Calculated properties

Q: What does GGA-PBEsol give for a substitutional bromine impurity at the selenium site (3-fold site) in Mo6TlSe8 in R-3, #148 (1 in 16)?
A: The density of states within about 0.4 eV of the Fermi level is 0.482 states/eV per atom.

Task: estimate the GGA-PBEsol result for Ti5CN4 in C2/m, #12.
Answer: density of states within about 0.4 eV of the Fermi level 0.363 states/eV per atom

Task: estimate the LDA result for Pt2Si3 in P63/mmc, #194.
Answer: density of states within about 0.4 eV of the Fermi level 0.298 states/eV per atom

Task: estimate the LAK result for TiCoNiSi3 in R3m, #160 (under -1% of biaxial strain in the (0001) plane (on the ordered crystal's own axes)) (remark: doubtful).
Answer: density of states within about 0.4 eV of the Fermi level 0.367 states/eV per atom

Q: What does GGA-PBE give for a substitutional carbon impurity at the boron site (site 2 of 2) in ScNbB4 in Pmmm, #47 (1 in 16)?
A: The density of states within about 0.4 eV of the Fermi level is 0.168 states/eV per atom.

Q: What does GGA-PBE give for a substitutional aluminum impurity at the iron site in FeCoSi4 in R-3m, #166 (1 in 4)?
A: The density of states within about 0.4 eV of the Fermi level is 0.432 states/eV per atom.

Task: estimate the revPBE result for an ultrathin sheet of ReMoW2S8.
Answer: density of states within about 0.4 eV of the Fermi level 0.261 states/eV per atom

Q: What does LDA (VWN) give for Zr substituting for Sr in SrAl4 in I4/mmm (1 in 5)?
A: The density of states within about 0.4 eV of the Fermi level is 0.443 states/eV per atom.